[DD-RSH-CAM] YAG (Y₃Al₅O₁₂), Ti substitutional on Al (Ti_Al), Wyckoff 16a site, 6-fold coordinated by O, mean neighbour distance 1.92 Å (remark: a charge may not be stable; the carriers may be the host's own; this method missed its lab check): lowest stable net charge = -2 e
[r2SCAN+rVV10 with HSE06 band edges] Al₂SbAs (space group P4̄m2, #115), Ta substitutional on Al (Ta_Al), ordered alloy: lowest stable net charge = 0.00 e
[DD-RSH-CAM] GaAl₇N₈ (space group Cm, #8), P substitutional on Ga (P_Ga), ordered alloy: lowest stable net charge = -2 e
[HSE06] zircon (ZrSiO₄), interstitial Ni atom (Niᵢ) (remark: a lower state may be missing; the carriers may be the host's own; a charge may not be stable; this method missed its lab check): lowest stable net charge = -2 e
[HSE06] w-InN, interstitial Pd atom (Pdᵢ) (remark: a lower state may be missing; a further charge may be stable; this method missed its lab check): lowest stable net charge = 0.00 e
[r2SCAN with HSE06 band edges] HfZrO₄ (space group P1̄, #2), interstitial Ti atom (Tiᵢ), ordered alloy (remark: a lower state may be missing; a charge may not be stable; the carriers may be the host's own): lowest stable net charge = -2 e
[HSE06] monoclinic HfO₂, interstitial C atom (Cᵢ) (remark: a lower state may be missing; a further charge may be stable; this method missed its lab check): lowest stable net charge = -2 e
[r2SCAN with HSE06 band edges] GaAl₃P₄ (space group P4̄3m, #215), interstitial Zn atom (Znᵢ), ordered alloy (remark: a further charge may be stable; a lower state may be missing; the guest may have taken a host atom's site): lowest stable net charge = 0.00 e
[DD-RSH-CAM] anosovite-type Ta₃N₅, K substitutional on Ta (K_Ta), Wyckoff position 8f, coordinated by 6 N at 2.09 Å on average (remark: a lower state may be missing): lowest stable net charge = -4 e
[HSE06] cubic Sc₂O₃, Pt substitutional on Sc (Pt_Sc), 24d Wyckoff site with 6 oxygen neighbors, average site–O distance 2.12 Å: lowest stable net charge = -3 e
[DD-RSH-CAM] cubic La₂O₃ (space group Ia3̄, #206), interstitial Cl atom (Clᵢ) (remark: a lower state may be missing; a further charge may be stable; the guest may have taken a host atom's site; this method missed its lab check): lowest stable net charge = -1 e
[r2SCAN with HSE06 band edges] MgZn₃Se₄ (space group P4̄3m, #215), Si substitutional on Se (Si_Se), ordered alloy (remark: a further charge may be stable; a charge may not be stable): lowest stable net charge = -2 e
[DD-RSH-CAM] rhombohedral YOF (space group R3̄m, #166), Zr substitutional on Y (Zr_Y) (remark: the carriers may be the host's own; a charge may not be stable; a further charge may be stable; this method missed its lab check): lowest stable net charge = -5 e
[r2SCAN with HSE06 band edges] zircon-type HfSiO₄, Bi substitutional on Si (Bi_Si) (remark: a further charge may be stable; the carriers may be the host's own; a charge may not be stable; this method missed its lab check): lowest stable net charge = -5 e
[r2SCAN with HSE06 band edges] Si₂CN₄ (space group Aea2, #41), In substitutional on C (In_C) (remark: the carriers may be the host's own; a charge may not be stable; a further charge may be stable; this method missed its lab check): lowest stable net charge = -3 e
[DD-RSH-CAM] bixbyite Dy₂O₃, interstitial Ni atom (Niᵢ) (remark: a lower state may be missing; a further charge may be stable; this method missed its lab check): lowest stable net charge = 0.00 e